First-principles data

1. Mg2Zr5O12 (P-1, no. 2): r2SCAN magnetic moment 0.00 μB per atom
2. Na2(NO2)(NO3) (C2): r2SCAN magnetic moment 0.00 μB per atom